At the rev-vdW-DF2 level, a Ni-on-Cu substitution (Ni_{Cu}) in CuHg2GaTe4 (space group I-42m) (1 in every 4 substituted) (remark: doubtful: it includes the strain energy of another functional's geometry) shows a substitution energy of 0.48 eV.

According to r2SCAN+SOC, a neutral Ta monovacancy (V_{Ta}) in TaMoIr2 (space group P4/mmm) (supercell of 32 atoms) has a near-Fermi-level density of states (DOS, window half-width ≈ 0.4 eV) of 0.841 states/eV per atom.

At the BEEF-vdW level, a (110) surface slab of Sr4RhAg2 (~13 Å thick, indexed on the ordered crystal's axes, outermost Sr replaced by Ba) shows a work function of 2.65 eV.

At the hybrid DFT (HSE06) level, the (010) face of MgPt2Si2 (space group C2/m) (10.3-Å-thick slab) (remark: doubtful: it includes the strain energy of another functional's geometry) shows a surface energy of 2.08 J m-2.